DFT results

BeSi3H6 [P-1] by r2SCAN with independent particles and HSE06's gap, at 589 nm -> birefringence Δn at 589 nm for a photon energy below the direct gap 0.547, refractive index at 589 nm (for photon energies below the direct gap) 2.04
NaDyS2 [R-3m] by r2SCAN+rVV10 with independent particles and HSE06's gap, at 589 nm (remark: 4f levels left out) -> birefringence Δn at 589 nm for a photon energy below the direct gap 0.138, refractive index at 589 nm (for photon energies below the direct gap) 2.33
Ga5As5H5I2BrCl2 [Pmn21] by r2SCAN with independent particles and HSE06's gap, at 589 nm -> birefringence Δn at 589 nm for a photon energy below the direct gap 0.323, refractive index at 589 nm (for photon energies below the direct gap) 2.48
HgSO4 (mercuric sulfate) [Cmcm] by r2SCAN with independent particles and G0W0's gap, at 589 nm -> birefringence Δn at 589 nm for a photon energy below the direct gap 0.049, refractive index at 589 nm (for photon energies below the direct gap) 1.73
BaTb2S4 [Pnma] by r2SCAN+rVV10 with independent particles and HSE06's gap, at 589 nm (remark: 4f levels left out) -> birefringence Δn at 589 nm for a photon energy below the direct gap 0.063, refractive index at 589 nm (for photon energies below the direct gap) 2.48
Sr2LaNbN4 [P-421c] by r2SCAN with independent particles and HSE06's gap, at 589 nm -> birefringence Δn at 589 nm for a photon energy below the direct gap 0.269, refractive index at 589 nm (for photon energies below the direct gap) 2.73
Sr3Cu2O6 [Cmmm] by r2SCAN with independent particles and HSE06's gap, at 589 nm -> birefringence Δn at 589 nm for a photon energy below the direct gap 1.286, refractive index at 589 nm (for photon energies below the direct gap) 2.78
Pb2TiO4 [P42/mbc] by r2SCAN with independent particles and HSE06's gap, at 589 nm -> birefringence Δn at 589 nm for a photon energy below the direct gap 0.042, refractive index at 589 nm (for photon energies below the direct gap) 2.51
Mg3As2I12 [P-3] by r2SCAN with independent particles and HSE06's gap, at 589 nm -> birefringence Δn at 589 nm for a photon energy below the direct gap 0.186, refractive index at 589 nm (for photon energies below the direct gap) 2.24
Mg2AsI6Br [P-1] by r2SCAN with independent particles and HSE06's gap, at 589 nm -> birefringence Δn at 589 nm for a photon energy below the direct gap 0.216, refractive index at 589 nm (for photon energies below the direct gap) 2.38
YInSiO4 [Pnma] by r2SCAN with independent particles and HSE06's gap, at 589 nm -> birefringence Δn at 589 nm for a photon energy below the direct gap 0.946, refractive index at 589 nm (for photon energies below the direct gap) 2.52
Mg2AsN3 [Cmc21] by r2SCAN with independent particles and HSE06's gap, at 589 nm -> birefringence Δn at 589 nm for a photon energy below the direct gap 0.034, refractive index at 589 nm (for photon energies below the direct gap) 2.10